Calculated properties

| Compound | Symmetry | System | Theory | ¹⁴N NQCC [MHz] | N↑ − N↓ in the atom's Voronoi cell [electrons] |
|---|---|---|---|---|---|
| beta-silicon nitride | P6<sub>3</sub>/m | Si vacancy, charge -1, spin 1/2, about C1 symmetry, nucleus: N with 1 N at 1.50 Å and 2 Si at 1.73 to 1.77 Å, part of the defect, 4.01 Å from the atom with the most spin | r2SCAN on HSE06 geometries | 7.01 | -0.001 |